{"compound": "zincblende GaAs", "space_group": "F4̄3m", "system": "Sb_{Ga} center, charge-neutral", "method": "DFT (r2SCAN)", "remark": "rough, as its electronic state depends on the k-points", "Sb displacement from the ideal lattice site [angstrom]": 0.13}
{"compound": "wurtzite ZnO", "space_group": "P6₃mc", "system": "Sb_{Zn} center, charge state +3", "method": "DFT (r2SCAN)", "Sb displacement from the ideal lattice site [angstrom]": 0.06}
{"compound": "wurtzite BeO", "space_group": "P6₃mc", "system": "Sb_{Be} center, charge state +1", "method": "DFT (r2SCAN)", "Sb displacement from the ideal lattice site [angstrom]": 0.03}
{"compound": "monoclinic ZrO2", "space_group": "P21/c", "system": "Sb on Zr's site, charge +1", "method": "DFT (r2SCAN)", "Sb displacement from the ideal lattice site [angstrom]": 0.16}